r²SCAN+rVV10 predicts that Sn:HfO2 in the non-polar Pbcn phase, 6.25% Sn on cation sites (coherent with the (111) plane of the polar phase at +2% biaxial strain, in its own most stable orientation, one SQS supercell (Hf30Sn2O64)) has an average Bader charge per Sn atom of 2.61 e, an average Bader charge per Hf atom of 2.74 e and an average Bader charge per O atom of -1.37 e.